Within r2SCAN+rVV10, the 197Au Mössbauer spectrum of CsBeAuS2 [Cmme] is found to have a quadrupolar splitting for Au of -5.24 mm/s, a principal EFG component V_zz at the Au site of -43.6 ×10²¹ V/m² and a η_Q(Au) of 0.92.

Within G0W0 from r2SCAN, chalcopyrite CuAlS2 (on the r2SCAN structure) is found to have a computed E_g of 3.32 eV. In experiments on it, the band gap is 3.58 eV (single crystal, A exciton series limit, low temperature, exciton reflectivity).